compound & case & functional & remark & log10 of the ratio of the uptake rate on W(110) to that on Si$_3$N$_4$ at 150 °C & log10 of the ratio of the uptake rate on W(110) to that on Si$_3$N$_4$ at 250 °C & log10 of the ratio of the uptake rate on W(110) to that on Si$_3$N$_4$ at 350 °C \\
\hline
adsorbate-free W(110) against non-crystalline Si$_3$N$_4$ with 4.3 NH$_2$ and 4.3 NH per square nanometre & initial uptake of tetrakis(ethylmethylamido)hafnium after the inhibitor (dimethylamino)trimethylsilane (100 Pa; a layer with a one-molecule gap in each cell wherever it stays), precursor at 10 Pa & transition-state theory on optB88-vdW//r2SCAN+rVV10 (no better than guessing on published processes) & r2SCAN+rVV10 missed its lab check on sticking probabilities; first steps on ideal surfaces, not a film's selectivity; one patch of a glass that a learned potential made; the slab has a lower form; this approach missed its lab check on selectivity & 0.0 & 0.3 & 1.3 \\